DFT results

Crystal, Symmetry, Case, Theory, Remark, Result, experimental value
SiTe, "Cmc2_1, No. 36", -, DFT-r2SCAN, -, high-frequency dielectric constant ε_∞ (r2SCAN) 10.43, -
ordered Mg0.5Zn0.5S, "P-4m2, No. 115", (113)-oriented surface, DFT-r2SCAN, -, surface energy σ 0.8 J m⁻², -
Zr2GeN4, Fd-3m, -, DFT-r2SCAN, -, incompressibility 216 GPa, -
Y5ZnSb4, "I4/m, No. 87", (310)-oriented surface, DFT-r2SCAN, -, surface energy σ 0.6 J m⁻², -
NaLa2BiSeS, "R3m, No. 160", (01-15)-oriented surface, r2SCAN+rVV10, may be polar, surface energy σ 0.5 J m⁻², -
Ti3Ni20P6, "R3m, No. 160", -, DFT-r2SCAN, -, Fermi speed 1.06 10⁵ m/s, -
Sr2NbO4, "I4/mmm, No. 139", "wavelength: 633, thickness: 10", "PBEsol, for the best-conducting or the mean polarisation", -, energy of the first plasmon for the polarisation of highest conductivity or averaged over polarisations 1.71 eV, -
α-SnO, -, (001)-oriented surface, DFT-r2SCAN, -, ionisation energy 4.5 eV, "SnO (P4/nmm): ionisation energy = 4.65 eV (film, p-type, measured in air, photoelectron spectroscopy in air)"